Calculated properties

1. NaTlInCl3 [P21/m]: r2SCAN+rVV10 shifted to the HSE06 gap linear absorption coefficient (direct transitions, 589 nm) 10 per μm
2. rhombohedral Rb4NiAs2 [R-3m, No. 166]: r2SCAN+rVV10 shifted to the HSE06 gap linear absorption coefficient (direct transitions, 589 nm) 7.1 per μm
3. orthorhombic Rb2FeCrSe4 [Fddd, No. 70]: r2SCAN+rVV10 shifted to the HSE06 gap linear absorption coefficient (direct transitions, 589 nm) 5.0 per μm
4. monoclinic MoBr2Cl2 [C2/m, No. 12]: r2SCAN+U+rVV10 shifted to the HSE06 gap linear absorption coefficient (direct transitions, 589 nm) 13 per μm
5. triclinic C19H12O2S [P-1, No. 2]: r2SCAN+rVV10 shifted to the HSE06 gap linear absorption coefficient (direct transitions, 589 nm) 9.5 per μm
6. monoclinic Ca2N2I [C2/c, No. 15]: r2SCAN shifted to the HSE06 gap linear absorption coefficient (direct transitions, 589 nm) 29 per μm
7. monoclinic TlPdCl6 [C2/m, No. 12]: r2SCAN+rVV10 shifted to the HSE06 gap linear absorption coefficient (direct transitions, 589 nm) 18 per μm
8. PtAuF6 [C2/c]: r2SCAN shifted to the HSE06 gap linear absorption coefficient (direct transitions, 589 nm) 25 per μm
9. monoclinic KMgSbTe3 [P21/m, No. 11]: r2SCAN+rVV10 shifted to the HSE06 gap linear absorption coefficient (direct transitions, 589 nm) 15 per μm
10. orthorhombic UIBr2 [Cmcm, No. 63]: r2SCAN+rVV10 shifted to the HSE06 gap linear absorption coefficient (direct transitions, 589 nm) 6.0 per μm
11. triclinic Ag2Sb2S5 [P-1, No. 2]: r2SCAN shifted to the HSE06 gap linear absorption coefficient (direct transitions, 589 nm) 18 per μm
12. monoclinic BaAsSe2 [C2, No. 5]: r2SCAN+rVV10 shifted to the HSE06 gap linear absorption coefficient (direct transitions, 589 nm) 3.1 per μm
13. orthorhombic Rb3AgGe4 [Pmmn, No. 59]: r2SCAN shifted to the HSE06 gap linear absorption coefficient (direct transitions, 589 nm) 13 per μm
14. trigonal Ag6Zn3F14 [P3, No. 143]: r2SCAN shifted to the HSE06 gap linear absorption coefficient (direct transitions, 589 nm) 14 per μm
15. monoclinic AgSe2O5 [C2/c, No. 15]: r2SCAN+rVV10 shifted to the HSE06 gap linear absorption coefficient (direct transitions, 589 nm) 32 per μm
16. tetragonal CsAuBr2F [I4/mmm, No. 139]: r2SCAN+rVV10 shifted to the HSE06 gap linear absorption coefficient (direct transitions, 589 nm) 36 per μm